GaN, vacancy-F pair (V_{Ga}–F_{i}), charge +1, spin 3/2, about C3v symmetry, nucleus: Ga with 4 N at 1.94 to 1.98 Å, 4.94 Å from the atom with the most spin by hybrid DFT (HSE06) (remark: a state with opposed spins is lower; the ground state is unsure; the isotropic part lacks core polarization) → smallest-magnitude principal value of the ⁶⁹Ga hyperfine tensor -2.21 MHz, middle principal value of A(⁶⁹Ga) by magnitude -3.21 MHz, gallium-69 hyperfine parameter along the principal axis of strongest coupling -3.21 MHz